Computed values

Sc2Ni2Sn (space group P4/mbm), (100) surface, 7.0 Å film by LDA → specific surface energy 1.8 J/m^2
orthorhombic IrCu3Al5(010) surface (space group Imm2), 6.5 Å thick layer by PET-OMat-S (machine-learned potential) → specific surface energy 1.1 J/m^2
orthorhombic HfTiN(110) surface (space group Pmn21), 8.0 Å thick layer by GGA-PBE (remark: doubtful: it includes the strain energy of another functional's geometry) → specific surface energy 2.4 J/m^2
tetragonal Sr2TiSnO6(100) surface (space group I4/m), 5.7 Å thick layer by PET-MAD-S 1.6 (machine-learned potential) → specific surface energy 1.1 J/m^2